First-principles data

Calculations on the fcc Cu/fcc Rh (111) interface (layer sequence from the bottom, lattice-matched with 13:12 surface cells, maximum strain of 1.1%, close-packed rows rotated 16° from the crystal below, about 25% of atoms randomly exchanged between the two boundary planes, most stable of 3 small samples) with r2SCAN meta-GGA (remark: the mixing is imposed, and needn't be stable) yield a min. interfacial d(Cu-Rh) (bottom Cu to top Rh) of 2.46 angstrom.